{"compound": "orthorhombic Ru3TiSc2Si3", "space_group": "Amm2, no. 38", "system": "(010) slab, slab thickness = 5.8 Å", "method": "rev-vdW-DF2", "E_vac − E_F [eV]": 4.1}
{"compound": "tetragonal CuAg9", "space_group": "P4/m, no. 83", "system": "(101) slab, slab thickness = 10.1 Å", "method": "HSE06", "E_vac − E_F [eV]": 3.9}
{"compound": "rhombohedral AuBaO2", "space_group": "R-3m, no. 166", "system": "(11-20) slab, slab thickness = 10.4 Å", "method": "SG4", "E_vac − E_F [eV]": 4.3}
{"compound": "TaIr5", "space_group": "Cmmm", "system": "(010) surface, 5.8 Å film", "method": "LDA", "E_vac − E_F [eV]": 4.8}